Q: What does r²SCAN give for intermetallic V3Zn6Al2Ga (C2/m, monoclinic) (P = 4 GPa) (remark: without LO-TO splitting)?
A: The highest-frequency Γ mode without LO–TO splitting is 372 1/cm.

Q: What does HSE give for intermetallic WPt2 (Cmcm, orthorhombic)?
A: The electronic density of states near the Fermi level (within about 0.2 eV) is 0.306 states/eV per atom.

Q: What does vdW-DF2 give for intermetallic Zn2PdNi (P4/mmm, tetragonal)?
A: The K0 is 104 GPa.

Q: What does HISS+SOC give for intermetallic La3CoSn (Pm-3m, cubic) (remark: without LO-TO splitting)?
A: The highest-frequency Γ mode without LO–TO splitting is 124 1/cm.

Task: estimate the r²SCAN+D3(BJ) result for ZrSe5 (Cmcm).
Answer: atomic volume 26 Å3/atom

Q: What does HSE give for the tin zinc selenide SnZnSe2 (P6_3mc, hexagonal)?
A: The calculated lowest direct band-gap energy E_dir is 1.164 eV and the harmonic average of the effective mass of holes over crystal directions is 0.367 m_e.

Q: What does GGA-PBEsol give for SnCd2GeAs4 (I-42m, tetragonal)?
A: The heat of formation is 0.0 eV per atom.

Task: estimate the optB86b-vdW result for intermetallic TiPd2Zn (P4/mmm, tetragonal).
Answer: calculated bandgap energy 0.0 eV

Task: estimate the SOGGA result for intermetallic Mg3Ru (P6_3/mmc, hexagonal).
Answer: electronic density of states near the Fermi level (within about 0.2 eV) 0.601 states/eV per atom

Task: estimate the HSE result for HfTaGe (Ima2).
Answer: electronic density of states near the Fermi level (within about 0.2 eV) 0.374 states/eV per atom

Q: What does GGA-PBEsol give for the beryllium mercury telluride Be3HgTe4 (P-43m, cubic)?
A: The atomic volume is 25 Å3/atom.

Q: What does GGA-PBEsol give for ordered YTe0.5Se0.5 (R3m, rhombohedral) (-1.5% uniaxial deformation along [11-20])?
A: The calculated bandgap energy is 0.0 eV.

Task: estimate the AM05 result for RbPCl3F (P1, triclinic) (remark: doubtful).
Answer: average electron effective mass 5.33 m_e

Q: What does HSE give for HgMoN2 (P63mc)?
A: The electronic density of states near the Fermi level (within about 0.2 eV) is 0.141 states/eV per atom.

Q: What does HSE06+D3 give for SeO2 (Pmc2_1, orthorhombic)?
A: The calculated bandgap energy is 5.2 eV.

Task: estimate the HSE03 result for the calcium iridium manganese silicide CaIrMnSi2 (I-4m2, tetragonal).
Answer: softest optical mode frequency at q = 0 (negative if unstable) 152.2 1/cm

Q: What does PET-OMat-S (machine-learned potential) give for the strontium cadmium copper arsenide SrCdCu2As2 (P-3m1, trigonal)?
A: The K0 is 66 GPa.

Q: What does GGA-PBEsol give for intermetallic Zn3Pt6CoNi2 (C2/m, monoclinic)?
A: The heat of formation is -0.3 eV per atom.

Task: estimate the r²SCAN result for MnCo5Pd2 (I4/mmm).
Answer: calculated bandgap energy 0.0 eV

Q: What does HSE give for Pb3MgS2Se2 (R3m, rhombohedral)?
A: The atomic volume is 26 Å3/atom.

Task: estimate the HSE result for the lead bismuth hafnium oxide PbBi2HfO6 (R3, rhombohedral).
Answer: calculated bandgap energy 3.4 eV

Q: What does HSE give for the platinum germanide Pt2Ge (I4/mmm, tetragonal)?
A: The electronic density of states near the Fermi level (within about 0.2 eV) is 0.213 states/eV per atom and the ⟨vF⟩ is 12.65 10⁵ m/s.

Q: What does WC give for Ni2Ti2GeSi (R3m, rhombohedral) (using the Ti2Pt2GeSi cell parameters)?
A: The calculated lowest direct band-gap energy E_dir is 0.945 eV.

Task: estimate the r²SCAN-L result for TiSnO4 (I41md).
Answer: atomic volume 11 Å3/atom

Q: What does r²SCAN give for In3PAs2 (Cmc2_1, orthorhombic)?
A: The ρ_calc is 5.280 g/cm^3, the nearest-neighbor distance averaged over all atoms is 2.587 Å, the unit-cell edge length a is 12.79 Å, the lattice constant b is 7.382 Å, the unit cell dimension c is 7.001 Å and the mean In-site bond distance (CN = 4) is 2.616 Å.

Task: estimate the DFT-LDA result for the strontium calcium magnesium oxide SrCa2MgO4 (Cmmm, orthorhombic).
Answer: average electron effective mass 0.59 m_e

Q: What does PET-OMAD-S+D3(BJ) (machine-learned potential) give for Al3NP2 (C222, orthorhombic)?
A: The Voigt–Reuss–Hill shear modulus is 50.55 GPa, the Young's modulus E in the Hill approximation is 132.1 GPa, the Poisson's ratio (Voigt–Reuss–Hill average) is 0.307, the empirically predicted hardness HV is 7.634 GPa, the speed of sound (longitudinal, polycrystalline) is 8.195 km s⁻¹ and the isotropic aggregate VS is 4.326 km s⁻¹.

Task: estimate the rVV10 result for the lithium bismuth sulfide LiBiS (P2_1/m, monoclinic).
Answer: Voigt–Reuss–Hill shear modulus 13.92 GPa, Young's modulus E in the Hill approximation 35.29 GPa, Poisson's ratio (Voigt–Reuss–Hill average) 0.268, speed of sound (longitudinal, polycrystalline) 2.840 km s⁻¹, isotropic aggregate VS 1.599 km s⁻¹ and Debye temperature derived from elastic moduli 180.6 K

Task: estimate the PET-MAD-S 1.6 (machine-learned potential) result for intermetallic CaZn3Al4 (P4/mmm, tetragonal) (remark: without LO-TO splitting).
Answer: highest-frequency Γ mode without LO–TO splitting 291 1/cm

Q: What does GGA-PBEsol give for intermetallic V2Pd8NiRu (C2/m, monoclinic) (uniaxially strained by +2.4% along [010], zero transverse strain)?
A: The calculated bandgap energy is 0.0 eV.

Task: estimate the GGA-PBEsol result for intermetallic Nb3Zn2In (P4/mmm, tetragonal).
Answer: softest optical mode frequency at q = 0 (negative if unstable) 87.18 1/cm

Task: estimate the HSE result for Cr3Si-type RhNb3 (remark: without LO-TO splitting).
Answer: highest-frequency Γ mode without LO–TO splitting 327 1/cm